Simulation summary

- monoclinic O2Zr, Al–Cl defect pair (Al_Zr–Cl_O), charge -1, spin 1/2, on the O site with 3 Zr at a mean 2.09 Å, about C1 symmetry, nucleus: Zr with 7 O at 2.07 to 2.27 Å, 3.19 Å from the atom with the most spin: HSE06 hybrid DFT (remark: hardly checked against measurements for such a metal; much of the isotropic part may be the PAW potential's error; the isotropic part is numerically unsure by about 3 MHz; the orbital term is left out, and may be large; the isotropic part lacks core polarization) A(⁹¹Zr) principal value (smallest in magnitude) 17.6 MHz, A(⁹¹Zr) principal value (middle in magnitude) 35.4 MHz, ⁹¹Zr principal hyperfine coupling constant of largest magnitude 41.6 MHz
- HfZrO4 (Pc), Mg on Hf's site next to a vacancy of O, polar orthorhombic phase, Hf and Zr in alternate (001) planes, charge -1, spin 1/2, on the O site with 2 Hf and 1 Zr at a mean 2.11 Å, about C1 symmetry, nucleus: Zr with 6 O at 2.02 to 2.23 Å, with the most spin: HSE06 hybrid DFT (remark: the isotropic part is numerically unsure by about 3 MHz; the isotropic part lacks core polarization) A(⁹¹Zr) principal value (smallest in magnitude) -77.8 MHz, A(⁹¹Zr) principal value (middle in magnitude) -84.3 MHz, ⁹¹Zr principal hyperfine coupling constant of largest magnitude -117 MHz
- hexagonal La2O3 (P-3m1), Zr on La's site next to interstitial O, charge 0, spin 1/2, about Cs symmetry, nucleus: Zr with 5 O at 2.01 to 2.13 Å, part of the defect, 3.33 Å from the atom with the most spin: HSE06 hybrid DFT (remark: this charge is never the stable one; the isotropic part is numerically unsure by about 3 MHz; the isotropic part lacks core polarization) A(⁹¹Zr) principal value (smallest in magnitude) -1.19 MHz, A(⁹¹Zr) principal value (middle in magnitude) 5.49 MHz, ⁹¹Zr principal hyperfine coupling constant of largest magnitude 5.59 MHz
- cubic O3Y2, F–Zr defect pair (F_O–Zr_Y), charge +1, spin 1/2, on the Y site with 6 O at a mean 2.28 Å, about C1 symmetry, nucleus: Zr with 5 O at 2.06 to 2.25 Å, part of the defect and with the most spin: HSE06 hybrid DFT (remark: hardly checked against measurements for such a metal; much of the isotropic part may be the PAW potential's error; the isotropic part is numerically unsure by about 3 MHz; the orbital term is left out, and may be large; the isotropic part lacks core polarization) A(⁹¹Zr) principal value (smallest in magnitude) -186 MHz, A(⁹¹Zr) principal value (middle in magnitude) -195 MHz, ⁹¹Zr principal hyperfine coupling constant of largest magnitude -215 MHz